At the PBEsol ΔSCF on r²SCAN+rVV10 geometries level, an O atom (in C4H13N2OSn; bonded to H and Sn; donating an H bond to O) of the adsorbed product of the step O-Sn(NMe2)3* + H2O → O-Sn(NMe2)2(OH)* + HNMe2 (earlier: Sn(NMe2)4 binds at O-H and loses NMe2 as HNMe2) on amorphous InGaZnO<sub>4</sub> with 6.9 OH groups/nm² (coverage 0.86 per nm²) (remark: not checked against measurements; one small patch, and a learned potential made the glass; the surface is metastable, as it has a lower form; the product may have lower forms) shows an O 1s binding energy shift relative to O bonded to 2 H in gas-phase H<sub>2</sub>O of -4.55 eV.
According to HSE06 ΔSCF on r²SCAN geometries, the O atom (of those within 4 Å) whose 1s level changes most at interstitial H (charge -1) in non-crystalline In-Ga oxide of metal composition In:Ga = 1:1 (remark: not checked against measurements; a learned potential made the glass; without the cell's charged background, about 0.2 eV higher per unit of positive charge; some sites include a lasting rearrangement of the glass; most sites probably have a lower form) has a mean O 1s core-level binding-energy shift over 32 sites (relative to the O mean in the defect-free film) of -0.19 eV, a lowest of 32 site-resolved oxygen 1s binding-energy shifts, with the oxygen mean in the defect-free film taken as zero of -0.80 eV, a shift in O 1s core-electron binding energy (ΔCEBE) from the O average of the film without defects, maximum of 32 sites of 0.59 eV, an O 1s BE shift vs. the defect-free film's O mean (average of the 3 sites with 3 Ga as bonded neighbors) of 0.23 eV, a ΔE<sub>B</sub>(O 1s) averaged over the 7 sites with a first coordination shell of 2 In and 1 Ga, measured from the mean O value in the film without defects of -0.38 eV and a ΔE<sub>B</sub>(O 1s) averaged over the 4 sites with a first coordination shell of 2 In and 2 Ga, measured from the mean O value in the film without defects of 0.07 eV.
According to PBEsol ΔSCF on HSE06 geometries, an O atom (bonded to 3 Ga at 1.93 to 2.04 Å; 3.7 Å from the defect's centre; 4.0 Å into the amorphous InGa3Zn2O8 from the other interface) at an O vacancy with added 2 H (charge +4; 6.2 Å into the amorphous InGa3Zn2O8 from the interface) in a stack of amorphous HfO2 on amorphous InGa3Zn2O8 (remark: atoms' shifts narrowly missed their lab check; one small model of the interface; includes a wider rearrangement of the stack; atoms move off their sites; the passivant doesn't stay bonded at the defect) has an O 1s XPS peak shift toward higher binding energy from the average position inside the amorphous InGa<sub>3</sub>Zn<sub>2</sub>O<sub>8</sub> before the defect is introduced of 0.25 eV, an initial-state (IS) core-level shift ΔE<sub>IS</sub> of O 1s, with the mean binding energy inside the defect-free amorphous InGa<sub>3</sub>Zn<sub>2</sub>O<sub>8</sub> taken as zero of 0.37 eV and a final-state relaxation component of the oxygen 1s photoemission shift from the average line inside the amorphous InGa<sub>3</sub>Zn<sub>2</sub>O<sub>8</sub> before the defect is introduced of -0.12 eV.
At the HSE06 ΔSCF level, an O atom (bonded to 2 Si at 1.61 to 1.67 Å with an angle of 131°; 3.1 Å from the defect's centre; 1.5 Å into the amorphous SiO2 from the interface) at a Si dangling bond (backed by two Si and one Ge, a centre of the Pb family) (charge -1; 0.7 Å into the Si0.5Ge0.5 from the interface) in a stack of SiO<sub>2</sub> on strained Si<sub>0.5</sub>Ge<sub>0.5</sub>(001) lattice-matched in plane to Si (remark: atoms' shifts narrowly missed their lab check; one small model of the interface; the alloy is an ordered stand-in) shows an O 1s BE shift vs. the same atom without the defect of -0.67 eV.
According to HSE06 ΔSCF on r²SCAN geometries, a Ge atom occupying a Si lattice site adjacent to Li in an interstitial position in quartz (silica) (P3<sub>2</sub>21, No. 154) (charge -1, atom: O with 1 Si at 1.59 Å, 1 Li at 1.92 Å and 1 Ge at 1.94 Å, 1.7 Å from the defect) (remark: such values missed their lab check) has an O 1s core-level binding energy shift from the defect-free crystal of -2.44 eV.
According to PBEsol ΔSCF on HSE06 geometries, an added O atom (bonded to 1 O at 1.45 Å, 1 Zn at 2.12 Å and 1 Hf at 2.21 Å; 1.0 Å into the amorphous HfO2 from the interface) at interstitial O (charge 0; 1.0 Å into the amorphous HfO2 from the interface) in a stack of amorphous HfO<sub>2</sub>/amorphous In<sub>3</sub>GaZn<sub>2</sub>O<sub>8</sub> heterostructure (remark: atoms' shifts narrowly missed their lab check; one small model of the interface) has an O 1s XPS peak shift toward higher binding energy from the average position inside the amorphous HfO<sub>2</sub> before the defect is introduced of 1.60 eV, an initial-state (IS) core-level shift ΔE<sub>IS</sub> of O 1s, with the mean binding energy inside the defect-free amorphous HfO<sub>2</sub> taken as zero of 1.62 eV and a final-state relaxation component of the oxygen 1s photoemission shift from the average line inside the amorphous HfO<sub>2</sub> before the defect is introduced of -0.02 eV.
At the LAK ΔSCF on r²SCAN geometries level, an O atom (neighbours Ga at 1.84 Å (which has 4 O), Ga at 1.88 Å (5 O), Ga at 1.93 Å (5 O)) in amorphous Ga-Zn oxide (Ga:Zn = 5:1) (defect-free, quenched sample 8) (remark: not checked against measurements; a learned potential made the glass) shows an O 1s BE shift vs. mean O BE of the defect-free film of -0.21 eV.
At the r²SCAN ΔSCF level, an O atom (neighbours Zn at 2.01 Å (which has 5 O), In at 2.20 Å (6 O), In at 2.21 Å (6 O), In at 2.22 Å (4 O); 2.66 Å from the defect) at an O vacancy holding two H (charge 0; as two H on metals; the missing O was bonded to 3 In and 1 Zn; nearest metals In at 2.0 Å, Zn at 2.1 Å, In at 2.2 Å, In at 2.3 Å and Zn at 3.6 Å) in a-InGaZnO (In:Ga:Zn = 2:1:2) (remark: not checked against measurements; a learned potential made the glass) shows an O 1s BE shift vs. mean O BE of the defect-free film of -0.42 eV.
According to LAK ΔSCF on r²SCAN geometries, an O atom (neighbours Ga at 1.87 Å (which has 4 O), Zn at 1.96 Å (4 O), Zn at 2.04 Å (5 O), Zn at 2.08 Å (4 O)) in a-InGaZnO (In:Ga:Zn = 5:1:3) (defect-free, quenched sample 5) (remark: not checked against measurements; a learned potential made the glass) has an O 1s BE shift vs. mean O BE of the defect-free film of 0.70 eV.
At the HSE06 ΔSCF on r²SCAN+rVV10 geometries level, an O atom (bonded to H and O; donating an H bond to O) of intact adsorbed H2O2 on bare m-ZrO<sub>2</sub>(-111) surface (coverage 0.75 per nm²) (remark: not checked against measurements; at best metastable, as a reacted form is lower; less sure, as electrons probably drifted into a level that the hole pulls down) shows an O 1s CLS vs. gaseous H<sub>2</sub>O<sub>2</sub> (O site bonded to H and O) of -2.58 eV.
According to LAK ΔSCF on r²SCAN geometries, an O atom (of a hydroxyl; neighbours Zn at 1.96 Å (which has 4 O), Zn at 2.06 Å (4 O), In at 2.22 Å (6 O); H at 0.984 Å; 0.98 Å from the defect) at interstitial H (charge +1; as a hydroxyl; nearest metals Zn at 2.4 Å, Zn at 2.4 Å, In at 2.7 Å, In at 2.9 Å and Ga at 3.0 Å) in amorphous In-Ga-Zn oxide (In:Ga:Zn = 3:1:1) (remark: a learned potential made the glass; without the cell's charged background, about 0.2 eV higher per unit of positive charge) has an O 1s BE shift vs. mean O BE of the defect-free film of 1.64 eV.
At the LAK ΔSCF on r²SCAN geometries level, an O atom (neighbours Ga at 1.86 Å (which has 3 O), In at 2.06 Å (5 O), In at 2.21 Å (5 O); 2.45 Å from the defect) at an O vacancy holding one H (charge -1; as H on metal; the missing O was bonded to 2 In and 2 Ga; nearest metals Ga at 1.8 Å, In at 2.3 Å, In at 2.6 Å, Ga at 3.4 Å and Ga at 3.5 Å) in amorphous In-Ga oxide (In:Ga = 3:1) (remark: not checked against measurements; a learned potential made the glass; the structure isn't a minimum in HSE06; it may ionize in a larger cell; metals trap two of the electrons, and in HSE06 such forms are almost never as stable as charge +1; includes a lasting rearrangement of the glass; without the cell's charged background, about 0.2 eV higher per unit of positive charge) shows an O 1s BE shift vs. mean O BE of the defect-free film of -0.23 eV.
According to r²SCAN ΔSCF on HSE06 geometries, an O atom (bonded to 1 Si at 1.60 Å and 1 In at 2.15 Å with an angle of 130°; 4.0 Å from the defect's centre; 0.5 Å into the amorphous SiO2 from the interface) at an O vacancy with 2 N in place of 2 O beside it (charge 0; 1.3 Å into the amorphous InGaZnO4 from the interface) in a stack of amorphous SiO2 on amorphous InGaZnO4 (model 2) (remark: atoms' shifts narrowly missed their lab check; one small model of the interface; includes a wider rearrangement of the stack; atoms move off their sites) has an O 1s BE shift vs. the same atom without the defect of 0.47 eV.
According to HSE06 ΔSCF on r²SCAN geometries, a C atom occupying an Al lattice site adjacent to a Hf atom occupying an Al lattice site in α-alumina (R-3c, No. 167) (charge +2, atom: O with 1 C at 1.30 Å and 1 Al at 2.01 Å, 1.3 Å from the defect) (remark: such values missed their lab check) has an O 1s core-level binding energy shift from the defect-free crystal of 3.15 eV.
At the PBEsol ΔSCF on r²SCAN geometries level, an As atom occupying a Ge lattice site adjacent to an O vacancy defect in rutile germanium dioxide (P4<sub>2</sub>/mnm, No. 136) (charge -1, atom: O with 2 Ge at 1.85 to 1.86 Å and 1 As at 2.01 Å, 2.0 Å from the defect) (remark: such values missed their lab check) shows an O 1s core-level binding energy shift from the defect-free crystal of -0.89 eV.
According to r²SCAN ΔSCF on HSE06 geometries, an O atom (bonded to 1 Si at 1.70 Å, 1 Hf at 2.11 Å and 1 Zr at 2.24 Å; 2.4 Å from the defect's centre; 0.4 Å into the orthorhombic Hf0.5Zr0.5O2 from the interface) at an O vacancy with 2 La in place of Zr and Hf beside it (charge 0; 0.8 Å into the orthorhombic Hf0.5Zr0.5O2 from the interface) in a stack of interface model of orthorhombic Hf<sub>0.5</sub>Zr<sub>0.5</sub>O<sub>2</sub>(100) on a-SiO<sub>2</sub> (remark: atoms' shifts narrowly missed their lab check; one small model of the interface; the alloy is an ordered stand-in) has an O 1s BE shift vs. the same atom without the defect of 0.40 eV.
At the r²SCAN ΔSCF level, an O atom (neighbours Ga at 1.88 Å (which has 4 O), Ga at 1.91 Å (4 O), Zn at 1.93 Å (3 O); 2.98 Å from the defect) at an O vacancy (charge +2; the missing O was bonded to 2 Ga and 1 Zn; nearest metals Zn at 2.6 Å, Zn at 3.0 Å, Ga at 3.1 Å, Ga at 3.2 Å and Ga at 3.6 Å) in non-crystalline Ga-Zn oxide of metal composition Ga:Zn = 2:1 (remark: not checked against measurements; a learned potential made the glass; without the cell's charged background, about 0.2 eV higher per unit of positive charge) shows an O 1s BE shift vs. mean O BE of the defect-free film of 0.86 eV.
According to HSE06 ΔSCF, an O atom (bonded to 1 O at 1.44 Å and 2 Hf at 2.14 Å; 2.5 Å from the defect's centre; 1.0 Å into the amorphous HfO2 from the interface) at interstitial O (charge 0; 0.7 Å into the amorphous SiO2 from the interface) in a stack of amorphous HfO<sub>2</sub>/amorphous SiO<sub>2</sub> heterostructure (remark: atoms' shifts narrowly missed their lab check; one small model of the interface; includes a wider rearrangement of the stack; atoms move off their sites) has an O 1s BE shift vs. the same atom without the defect of 1.84 eV.
At the PBEsol ΔSCF on HSE06 geometries level, an O atom (bonded to 2 Al at 1.76 to 1.78 Å and 1 Ga at 2.22 Å; 4.6 Å from the defect's centre; 1.0 Å into the amorphous Al2O3 from the interface) at an O vacancy (charge 0; 0.8 Å into the β-Ga2O3 from the interface) in a stack of a-Al<sub>2</sub>O<sub>3</sub>/(-201) β-Ga<sub>2</sub>O<sub>3</sub> heterostructure (remark: atoms' shifts narrowly missed their lab check; one small model of the interface; the glass has partly ordered) shows an O 1s BE shift vs. the same atom without the defect of 0.02 eV, an O 1s core-level shift in the initial-state approximation, with respect to the same atom in the absence of the defect of -0.02 eV and a final-state contribution to the O 1s core-level shift relative to the same atom without the defect of 0.04 eV.
At the r²SCAN ΔSCF on r²SCAN+rVV10 geometries level, an O atom (bonded to 3 Al of the surface) of reacted N2O (split into N2 (with no bond to the surface) and O (on Al)) on bare Al(111) surface (coverage 0.91 per nm²) (remark: not checked against measurements; other products may be lower) shows a BE(O 1s) + Φ(adsorbate-free surface) − BE(O 1s, O bonded to N in N<sub>2</sub>O gas) of -6.82 eV, an O 1s BE shift, initial-state part (adsorbate-free surface WF added, reference: O bonded to N in gas-phase N<sub>2</sub>O) of -2.45 eV and an O 1s BE shift due to final-state effects, referenced to O bound to N in N<sub>2</sub>O vapor (WF of the adsorbate-free surface added to the BE) of -4.37 eV.
At the HSE06 ΔSCF on r²SCAN geometries level, an Y atom occupying a Hf lattice site adjacent to F in an interstitial position in baddeleyite-type hafnium oxide (charge -2, atom: O with 2 Hf at 2.00 to 2.08 Å, 1 Y at 2.25 Å, 1 F at 2.32 Å and 1 O at 2.42 Å, 2.2 Å from the defect) (remark: such values missed their lab check) shows an O 1s core-level shift relative to the same site in the perfect crystal of -1.12 eV and an O 1s XPS chemical shift vs. the mean of all oxygen sites in the defect-free crystal of -1.38 eV.
According to PBEsol ΔSCF on r²SCAN+rVV10 geometries, an O atom (bonded to Mo) of intact adsorbed MoO2Cl2 on bare In0.5Ga0.5As(110) (coverage 0.69 per nm²) (remark: not checked against measurements; the alloy is an ordered stand-in; less sure, as electrons probably drifted into a level that the hole pulls down) has an O 1s XPS chemical shift referenced to the O atom bonded to Mo in the free MoO<sub>2</sub>Cl<sub>2</sub> molecule of -2.75 eV.
According to HSE06 ΔSCF on r²SCAN geometries, an O atom (of a hydroxyl; neighbours In at 2.20 Å (which has 6 O), In at 2.21 Å (5 O); H at 1.002 Å; 1.0 Å from the defect) at interstitial H (charge +1; as a hydroxyl; nearest metals In at 2.4 Å, In at 2.6 Å, Ga at 3.0 Å, In at 3.1 Å and In at 3.3 Å) in amorphous In-Ga-Zn oxide (In:Ga:Zn = 3:2:1) (remark: a learned potential made the glass; without the cell's charged background, about 0.2 eV higher per unit of positive charge) has an O 1s BE shift vs. mean O BE of the defect-free film of 0.92 eV.
According to r²SCAN ΔSCF on HSE06 geometries, an O atom (bonded to 1 H at 0.98 Å, 1 Ga at 1.91 Å and 1 Zn at 2.04 Å; bonded to the added H; 1.6 Å into the amorphous InGa3Zn2O8 from the interface) at Sn on Ga's site with added H (charge 0; 1.1 Å into the amorphous InGa3Zn2O8 from the interface) in a stack of amorphous Al<sub>2</sub>O<sub>3</sub>/amorphous InGa<sub>3</sub>Zn<sub>2</sub>O<sub>8</sub> heterostructure (remark: atoms' shifts narrowly missed their lab check; one small model of the interface) has an O 1s BE shift vs. the same atom without the defect of 0.88 eV.
According to r²SCAN ΔSCF, an O atom (of a hydroxyl; neighbours Ga at 1.87 Å (which has 4 O), Zn at 2.02 Å (4 O); H at 0.970 Å; 0.97 Å from the defect) at interstitial H (charge +1; as a hydroxyl; nearest metals Ga at 2.5 Å, Zn at 2.5 Å, Zn at 2.6 Å, In at 2.8 Å and Ga at 3.0 Å) in a-InGaZnO (In:Ga:Zn = 1:2:1) (remark: a learned potential made the glass; without the cell's charged background, about 0.2 eV higher per unit of positive charge) has an O 1s BE shift vs. mean O BE of the defect-free film of 1.55 eV.
According to LAK ΔSCF on r²SCAN geometries, an O atom (neighbours Ga at 1.85 Å (which has 4 O), Zn at 1.94 Å (4 O), Zn at 1.94 Å (4 O), Zn at 2.32 Å (3 O); 2.58 Å from the defect) at an O vacancy holding one H (charge -1; as H on metal; the missing O was bonded to 1 Ga and 2 Zn; nearest metals Zn at 1.5 Å, Ga at 1.6 Å, Zn at 1.9 Å, Ga at 3.2 Å and Zn at 3.2 Å) in non-crystalline Ga-Zn oxide of metal composition Ga:Zn = 1:2 (remark: not checked against measurements; a learned potential made the glass; metals trap two of the electrons, and in HSE06 such forms are almost never as stable as charge +1; without the cell's charged background, about 0.2 eV higher per unit of positive charge) has an O 1s BE shift vs. mean O BE of the defect-free film of -0.10 eV.
According to PBEsol ΔSCF on HSE06 geometries, an O atom (bonded to 1 Si at 1.65 Å and 2 Ga at 1.98 to 2.00 Å; 3.0 Å from the defect's centre; 0.6 Å into the amorphous SiO2 from the interface at the Ga face (0001) of GaN) at an N vacancy with added O (charge +1; 1.3 Å into the GaN from the interface at the Ga face (0001) of GaN) in a stack of GaN capped with SiO<sub>2</sub> on its polar surfaces (remark: atoms' shifts narrowly missed their lab check; one small model of the interface) has an O 1s BE shift vs. the same atom without the defect of 0.72 eV, an O 1s core-level shift in the initial-state approximation, with respect to the same atom in the absence of the defect of 0.74 eV and a final-state contribution to the O 1s core-level shift relative to the same atom without the defect of -0.02 eV.
According to r²SCAN ΔSCF, an O atom (neighbours Ga at 1.85 Å (which has 5 O), Ga at 1.89 Å (5 O), Ga at 1.97 Å (4 O); 2.64 Å from the defect) at interstitial H (charge -1; as H on metal; nearest metals Ga at 1.6 Å, Ga at 2.5 Å, Ga at 3.0 Å, Ga at 3.2 Å and Ga at 3.3 Å) in amorphous Ga2O3 (remark: not checked against measurements; a learned potential made the glass; usually not the lowest form at this charge; includes a lasting rearrangement of the glass; without the cell's charged background, about 0.2 eV higher per unit of positive charge) has an O 1s BE shift vs. mean O BE of the defect-free film of -0.57 eV.
According to r²SCAN ΔSCF on HSE06 geometries, an O atom (bonded to 3 Al at 1.74 to 1.95 Å; 2.7 Å from the defect's centre; 3.2 Å into the amorphous Al2O3 from the interface) at an O vacancy with added 2 H (charge 0; 0.8 Å into the amorphous Al2O3 from the interface) in a stack of amorphous Al<sub>2</sub>O<sub>3</sub>/amorphous SiO<sub>2</sub> heterostructure (remark: atoms' shifts narrowly missed their lab check; one small model of the interface) has an O 1s BE shift vs. the same atom without the defect of 0.23 eV.
At the r²SCAN ΔSCF level, the O atom (of those within 4 Å) whose 1s level changes most at an O vacancy holding two H (charge 0) in a-InGaZnO (In:Ga:Zn = 4:1:1) (remark: not checked against measurements; a learned potential made the glass; some sites include a lasting rearrangement of the glass) shows a mean O 1s core-level binding-energy shift over 7 sites (relative to the O mean in the defect-free film) of 0.15 eV, a lowest of 7 site-resolved oxygen 1s binding-energy shifts, with the oxygen mean in the defect-free film taken as zero of -0.20 eV, a shift in O 1s core-electron binding energy (ΔCEBE) from the O average of the film without defects, maximum of 7 sites of 0.76 eV and a 1σ of the O 1s CLS (N = 7 sites) of 0.32 eV.
According to r²SCAN ΔSCF on r²SCAN+rVV10 geometries, a surface O atom (bonded to 3 La, and to Hf of the adsorbate; 0.3 Å below the adsorbate-free surface's top heavy atom) beside the adsorbed product of the step O-Hf(NEtMe)3* + H2O → O-Hf(NEtMe)2(OH)* + HNEtMe (earlier: Hf(NEtMe)4 binds at O-H and loses NEtMe as HNEtMe) on hydroxylated hexagonal La<sub>2</sub>O<sub>3</sub>(0001) (10.0 OH/nm²) (coverage 0.83 per nm²) (remark: its lab check passed, but had no case like this; one of several forms of this termination; the surface is metastable, as it has a lower form; the substrate's O line converged slowly; the product may have lower forms; a little less sure, as it converged slowly) has a XPS chemical shift of O 1s from the substrate component of 0.35 eV and a relaxation contribution to the O 1s chemical shift with respect to the substrate peak of 0.28 eV.
At the r²SCAN ΔSCF level, the O atom (of those within 4 Å) whose 1s level changes most at interstitial H (charge -1) in non-crystalline In-Zn oxide of metal composition In:Zn = 1:1 (remark: not checked against measurements; a learned potential made the glass; without the cell's charged background, about 0.2 eV higher per unit of positive charge; some sites may ionize in a larger cell; some sites aren't minima in HSE06; some sites include a lasting rearrangement of the glass; most sites probably have a lower form) shows a mean O 1s core-level binding-energy shift over 29 sites (relative to the O mean in the defect-free film) of -0.35 eV, a lowest of 29 site-resolved oxygen 1s binding-energy shifts, with the oxygen mean in the defect-free film taken as zero of -1.09 eV, a shift in O 1s core-electron binding energy (ΔCEBE) from the O average of the film without defects, maximum of 29 sites of 0.35 eV, a ΔE<sub>B</sub>(O 1s) averaged over the 4 sites with a first coordination shell of 2 In and 1 Zn, measured from the mean O value in the film without defects of -0.54 eV, a ΔE<sub>B</sub>(O 1s) averaged over the 5 sites with a first coordination shell of 2 In and 2 Zn, measured from the mean O value in the film without defects of -0.30 eV and an O 1s BE shift vs. the defect-free film's O mean (average of the 6 sites with 3 In as bonded neighbors) of -0.57 eV.